First-principles data

With PBEsol, we obtain for ZrSnO4 in C2 (+1% biaxial strain in the (001) plane) a volume of 25.6 Å³/atom.